HSE12+SOC gives tetragonal Cd4SSeTe2 in I-42m, tetragonal (on the lattice of Hg4SSeTe2) a computed band gap of 1.32 eV.
PBEsol gives Ta4ZnPd5 in Cmmm a bulk modulus of 205 GPa.